{"formula": "CsPuNbO6", "sg": "Imma", "xc": "r2SCAN", "E_form [eV atom⁻¹]": -2.68}
{"formula": "Cu3Pd5", "sg": "Cmmm", "xc": "r2SCAN", "V/N [Å³/atom]": 13.7}
{"formula": "CeCl8NaSn2", "sg": "P-1", "xc": "r2SCAN+U", "μ_0M_s [T]": 0.032}
{"formula": "As4Hf3Rh4", "sg": "Pm", "xc": "r2SCAN", "V/N [Å³/atom]": 17.2}
{"formula": "Ir3La8PTe4", "sg": "R-3m", "xc": "r2SCAN+rVV10", "density of states at the Fermi level with spin-orbit coupling [per eV per atom]": 0.64}
{"formula": "C4H6ClN3Zn", "sg": "P21/c", "xc": "r2SCAN with spin–orbit coupling", "E_g (r2SCAN+SOC) [eV]": 5.09}
{"formula": "RbAg2PS4", "sg": "I-42m", "xc": "r2SCAN+rVV10", "principal component of the electric field gradient at the phosphorus site [×10²¹ V/m²]": 0.48, "asymmetry parameter of the electric field gradient at P": 0.00, "principal component of the electric field gradient at the sulfur site [×10²¹ V/m²]": 18.2, "asymmetry parameter of the electric field gradient at S": 0.56, "abs(C_Q) for S [MHz]": 30.5, "highest pure quadrupole resonance frequency of sulfur [MHz]": 16.0}
{"formula": "Co2PdTe4", "sg": "Fd-3m", "xc": "r2SCAN", "average QTAIM atomic volume of Co [Å³]": 12.3, "average QTAIM atomic volume of Pd [Å³]": 23.4, "average QTAIM atomic volume of Te [Å³]": 27.1}
{"formula": "Cl6KNaTe", "sg": "P312", "xc": "r2SCAN+rVV10", "centre of gravity of the occupied Cl 3p states with respect to the top of the valence band [eV]": -1.77}
{"formula": "AgAuCu2", "sg": "Cm", "xc": "r2SCAN", "average QTAIM atomic volume of Cu [Å³]": 11.7, "average QTAIM atomic volume of Ag [Å³]": 15.8, "average QTAIM atomic volume of Au [Å³]": 18.5}
{"formula": "CuSiSr", "sg": "P-6m2", "xc": "r2SCAN", "C11 [GPa]": 110, "C12 [GPa]": 62.1, "C13 [GPa]": 32.9, "C33 [GPa]": 98.0, "C44 [GPa]": 31.7}
{"formula": "NiPdZnAl", "sg": "P4mm", "xc": "r2SCAN", "C11 [GPa]": 196, "C12 [GPa]": 154, "C13 [GPa]": 156, "C33 [GPa]": 184, "C44 [GPa]": 103, "C66 [GPa]": 97.1}
{"formula": "Fe3Ni5", "sg": "Cmmm", "xc": "r2SCAN with spin–orbit coupling", "magnetic polarization J (spin only) [T]": 1.65}
{"formula": "AlCuSe4Sn", "sg": "I-4", "xc": "r2SCAN+rVV10", "B_0 [GPa]": 42}
{"formula": "Y2Zn", "sg": "Pnma", "xc": "r2SCAN", "color coordinate L*": 78, "a* value": 0.00, "CIELAB yellow-blue coordinate b*": 5, "CIELAB chroma C*": 5}
{"formula": "GdO3Ru perovskite", "xc": "r2SCAN", "shear modulus [GPa]": 74.6, "E-modulus [GPa]": 199, "Poisson's ratio": 0.34, "mass per unit volume [g/cm3]": 8.69, "bulk modulus −V(∂P/∂V) [GPa]": 197, "universal elastic anisotropy index": 0.58}